1. C4Cr2SiV [P3m1, #156]: HSE06 hybrid DFT wavenumber of the lowest-lying optical phonon at the Brillouin zone centre (negative if imaginary) 119.6 1/cm
2. Sn8S3Se4Te [R3m]: DFT (PBEsol) wavenumber of the lowest-lying optical phonon at the Brillouin zone centre (negative if imaginary) 24.56 1/cm
3. Hg3Ni2Zr [P6/mmm, #191]: DFT (PBEsol) (remark: doubtful: two programs disagree under PBEsol) wavenumber of the lowest-lying optical phonon at the Brillouin zone centre (negative if imaginary) -62.25 1/cm
4. PdNiO2 [R-3m], +1% biaxial strain in the (0001) plane, other dimensions held: DFT (PBEsol) wavenumber of the lowest-lying optical phonon at the Brillouin zone centre (negative if imaginary) 147.8 1/cm
5. BMg3N3 [P4/mmm, #123], biaxially strained by +1.5% in the (001) plane: vdW-DF-cx wavenumber of the lowest-lying optical phonon at the Brillouin zone centre (negative if imaginary) 146.1 1/cm
6. CdMgS7Zn5 [Cm, #8]: MACE-MPA-0 (machine-learned potential) wavenumber of the lowest-lying optical phonon at the Brillouin zone centre (negative if imaginary) 41.43 1/cm
7. Al5As4P [I-4m2, #119]: GFN1-xTB (tight binding) wavenumber of the lowest-lying optical phonon at the Brillouin zone centre (negative if imaginary) 54.22 1/cm
8. Pt2Se3Te3Zr [P3m1, #156]: rVV10 wavenumber of the lowest-lying optical phonon at the Brillouin zone centre (negative if imaginary) 25.22 1/cm
9. HfO8Pb2Si [I-4m2, #119]: DFT (PBEsol) wavenumber of the lowest-lying optical phonon at the Brillouin zone centre (negative if imaginary) 44.31 1/cm
10. Ga2Sb [P63/mmc, #194]: HSE06 hybrid DFT wavenumber of the lowest-lying optical phonon at the Brillouin zone centre (negative if imaginary) -30.03 1/cm
11. CdF6Pb [R-3, #148]: DFT (PBEsol) wavenumber of the lowest-lying optical phonon at the Brillouin zone centre (negative if imaginary) 92.38 1/cm, ⟨ε_∞⟩ 2.713, mean long-wavelength refractive index 1.647, optical anisotropy Δn (n_e − n_o) 0.033
12. AgAu2ISe3Te [Cm, #8], uniaxial ε_[001] = +3%, ε_⊥ = 0: r2SCAN meta-GGA wavenumber of the lowest-lying optical phonon at the Brillouin zone centre (negative if imaginary) 19.55 1/cm
13. MoTa8W3 [Immm, #71], at a pressure of 4 GPa: DFT (PBEsol) wavenumber of the lowest-lying optical phonon at the Brillouin zone centre (negative if imaginary) 105.9 1/cm
14. CdMg2S3 [Cc, #9]: DFT (PBEsol) wavenumber of the lowest-lying optical phonon at the Brillouin zone centre (negative if imaginary) 52.63 1/cm, ⟨ε_∞⟩ 4.718, mean long-wavelength refractive index 2.172
15. Hf3Si2 [P4/mbm, #127], biaxially strained by -1% in the (001) plane: r2SCAN meta-GGA wavenumber of the lowest-lying optical phonon at the Brillouin zone centre (negative if imaginary) 101.3 1/cm
16. CuO2Y2 [I4/mmm, #139], keeping the Y2AuO2 lattice: DFT (PBEsol) wavenumber of the lowest-lying optical phonon at the Brillouin zone centre (negative if imaginary) 65.86 1/cm
17. C6HfTa2W3 [P4/mmm, #123]: PET-MAD-S 1.6 (machine-learned potential) wavenumber of the lowest-lying optical phonon at the Brillouin zone centre (negative if imaginary) -63.21 1/cm
18. GeRb2S4Zn [I-42m, #121]: DFT-LDA wavenumber of the lowest-lying optical phonon at the Brillouin zone centre (negative if imaginary) 64.95 1/cm
19. CuP2Y [I-4m2, #119]: DFT (PBEsol) wavenumber of the lowest-lying optical phonon at the Brillouin zone centre (negative if imaginary) 52.20 1/cm
20. ClSbSe [C2/m, #12], biaxially strained by +3% in the (100) plane: r²SCAN+D3(BJ) wavenumber of the lowest-lying optical phonon at the Brillouin zone centre (negative if imaginary) -52.98 1/cm
21. CdMgZn2 [I4/mmm, #139]: DFT (PBEsol) wavenumber of the lowest-lying optical phonon at the Brillouin zone centre (negative if imaginary) 95.91 1/cm
22. Cd2Hg2STe3 [R3m, #160]: Stillinger-Weber (force field) wavenumber of the lowest-lying optical phonon at the Brillouin zone centre (negative if imaginary) 30.54 1/cm
23. Cd2Mg2Se5Zn [R3m, #160]: DFT (PBEsol) wavenumber of the lowest-lying optical phonon at the Brillouin zone centre (negative if imaginary) 26.26 1/cm
24. Ti2N [P-3m1], +2.4% shear strain between [11-20] and [1-100]: HSE03 wavenumber of the lowest-lying optical phonon at the Brillouin zone centre (negative if imaginary) 200.0 1/cm